Calculated properties

| Crystal | System | Theory | Remark | Binding energy E_b of the tungsten 4f7/2 level with respect to the Fermi energy after calibration to one experimental line [eV] | E_B(W 4f7/2) − E_B(substrate W 4f7/2) [eV] | W 4f7/2 CLS in the initial-state approximation, relative to the substrate peak [eV] | W 4f7/2 core-level shift from the substrate line (final-state part only) [eV] |
|---|---|---|---|---|---|---|---|
| bare W(110) surface | surface W atom (bonded to 10 W, and to C and Ru of the adsorbate; 0.1 Å above the adsorbate-free surface's top heavy atom; one of 2 alike) beside intact adsorbed (2,4-dimethylpentadienyl)(ethylcyclopentadienyl)ruthenium, surface coverage 0.88 nm⁻² | r2SCAN ΔSCF on r2SCAN+rVV10 geometries | its lab check passed, but had no case like this; partly dissociated, with a bond stretched by over 18% | 31.36 | -0.03 | 0.11 | -0.14 |